PBE0 gives LaCeO₃ (P3m1, no. 156) a net moment of 0.20 μB per atom.